Calculated properties

alpha-P₄S₃ [No. 62], K at an interstitial site / the study of a defect in DD-RSH-CAM (with r2SCAN+rVV10's lattice and size correction) / defect's donor level by DD-RSH-CAM, below the conduction-band bottom 0.59 eV / defect's acceptor level by DD-RSH-CAM, above the valence-band top 3.61 eV / defect's deepest level by DD-RSH-CAM, from the nearer band edge 0.59 eV
monoclinic ordered Sc₀.₂₅Al₀.₇₅N [No. 8], Ni-for-Al substitution / the study of a defect in DD-RSH-CAM (with r2SCAN's lattice and size correction) / defect's donor level by DD-RSH-CAM, below the conduction-band bottom 4.81 eV / defect's acceptor level by DD-RSH-CAM, above the valence-band top 1.90 eV / defect's deepest level by DD-RSH-CAM, from the nearer band edge 1.90 eV
cubic SrTiO₃ [No. 221], F at an interstitial site / the study of a defect in DD-RSH-CAM (with r2SCAN's lattice and size correction) / defect's donor level by DD-RSH-CAM, below the conduction-band bottom 1.54 eV / defect's acceptor level by DD-RSH-CAM, above the valence-band top 2.72 eV / defect's deepest level by DD-RSH-CAM, from the nearer band edge 1.54 eV
tetragonal Hg₂Cd₂ZnSe₅ [No. 119], Zn interstitial / a hydrogen-like model (on r2SCAN+rVV10's band mass) (remark: a hydrogen-like estimate) / defect's donor level by DD-RSH-CAM, below the conduction-band bottom 0.00 eV / defect's deepest level by DD-RSH-CAM, from the nearer band edge 0.02 eV
B3 MgTe, Li-for-Mg substitution / the study of a defect in DD-RSH-CAM (with r2SCAN+rVV10's lattice and size correction) / defect's donor level by DD-RSH-CAM, below the conduction-band bottom 3.27 eV / defect's acceptor level by DD-RSH-CAM, above the valence-band top 0.76 eV / defect's deepest level by DD-RSH-CAM, from the nearer band edge 0.76 eV
rhombohedral ZnInAsSe [No. 160], Cl at an interstitial site / the study of a defect in DD-RSH-CAM (with r2SCAN+rVV10's lattice and size correction) / defect's donor level by DD-RSH-CAM, below the conduction-band bottom 0.75 eV / defect's acceptor level by DD-RSH-CAM, above the valence-band top 0.54 eV / defect's deepest level by DD-RSH-CAM, from the nearer band edge 0.54 eV
tetragonal AgGa₂AsSe₂ [No. 119], Se interstitial / the study of a defect in DD-RSH-CAM (with r2SCAN+rVV10's lattice and size correction) / defect's donor level by DD-RSH-CAM, below the conduction-band bottom 1.09 eV / defect's deepest level by DD-RSH-CAM, from the nearer band edge 0.06 eV
alpha-Si₃N₄ [No. 159], C-for-N substitution / the study of a defect in DD-RSH-CAM (with r2SCAN's lattice and size correction) / defect's donor level by DD-RSH-CAM, below the conduction-band bottom 5.23 eV / defect's acceptor level by DD-RSH-CAM, above the valence-band top 3.36 eV / defect's deepest level by DD-RSH-CAM, from the nearer band edge 3.36 eV
alpha-ZnP₂, Na at an interstitial site / a hydrogen-like model (on r2SCAN's band mass) (remark: a hydrogen-like estimate) / defect's donor level by DD-RSH-CAM, below the conduction-band bottom 0.16 eV / defect's deepest level by DD-RSH-CAM, from the nearer band edge 0.16 eV
tetragonal Ag₂AlBS₄ [No. 82], Cl at an interstitial site / the study of a defect in DD-RSH-CAM (with r2SCAN's lattice and size correction) / defect's donor level by DD-RSH-CAM, below the conduction-band bottom 2.16 eV / defect's acceptor level by DD-RSH-CAM, above the valence-band top 1.59 eV / defect's deepest level by DD-RSH-CAM, from the nearer band edge 1.59 eV
2H-SiC [P63mc], interstitial Li / a hydrogen-like model (on r2SCAN's band mass) (remark: a hydrogen-like estimate) / defect's donor level by DD-RSH-CAM, below the conduction-band bottom 0.05 eV / defect's deepest level by DD-RSH-CAM, from the nearer band edge 0.05 eV
Na3B5O8S [P21/c], interstitial H / the study of a defect in DD-RSH-CAM (with r2SCAN's lattice and size correction) / defect's donor level by DD-RSH-CAM, below the conduction-band bottom 3.48 eV / defect's acceptor level by DD-RSH-CAM, above the valence-band top 3.55 eV / defect's deepest level by DD-RSH-CAM, from the nearer band edge 3.48 eV / formation energy of interstitial H⁺ at the valence-band top, from H2 gas, by DD-RSH-CAM -1.89 eV
pyrite-type MgF₂, Tl-for-Mg substitution / the study of a defect in DD-RSH-CAM (with r2SCAN's lattice and size correction) / defect's donor level by DD-RSH-CAM, below the conduction-band bottom 5.79 eV / defect's acceptor level by DD-RSH-CAM, above the valence-band top 8.41 eV / defect's deepest level by DD-RSH-CAM, from the nearer band edge 5.79 eV
HgZn3Te4 [Pmn21], interstitial Al / the study of a defect in DD-RSH-CAM (with r2SCAN+rVV10's lattice and size correction) / defect's donor level by DD-RSH-CAM, below the conduction-band bottom 0.32 eV / defect's acceptor level by DD-RSH-CAM, above the valence-band top 1.77 eV / defect's deepest level by DD-RSH-CAM, from the nearer band edge 0.39 eV
tetragonal Ba₇SrTi₈O₂₄ [No. 107], F at an interstitial site / the study of a defect in DD-RSH-CAM (with r2SCAN's lattice and size correction) / defect's donor level by DD-RSH-CAM, below the conduction-band bottom 1.47 eV / defect's acceptor level by DD-RSH-CAM, above the valence-band top 2.91 eV / defect's deepest level by DD-RSH-CAM, from the nearer band edge 1.47 eV
orthorhombic Al₄SnO₇ [No. 31], Cl at an interstitial site / the study of a defect in DD-RSH-CAM (with r2SCAN's lattice and size correction) / defect's donor level by DD-RSH-CAM, below the conduction-band bottom 2.86 eV / defect's acceptor level by DD-RSH-CAM, above the valence-band top 3.37 eV / defect's deepest level by DD-RSH-CAM, from the nearer band edge 2.86 eV
Ag2SnTe2Se [Cmc21], Ag on Sn's site / the study of a defect in DD-RSH-CAM (in r2SCAN+rVV10's lattice) / defect's donor level by DD-RSH-CAM, below the conduction-band bottom 0.70 eV / defect's acceptor level by DD-RSH-CAM, above the valence-band top 0.76 eV / defect's deepest level by DD-RSH-CAM, from the nearer band edge 0.10 eV
orthorhombic MgSiAsP [No. 24], C at an interstitial site / the study of a defect in DD-RSH-CAM (with r2SCAN's lattice and size correction) / defect's donor level by DD-RSH-CAM, below the conduction-band bottom 1.03 eV / defect's acceptor level by DD-RSH-CAM, above the valence-band top 1.93 eV / defect's deepest level by DD-RSH-CAM, from the nearer band edge 1.00 eV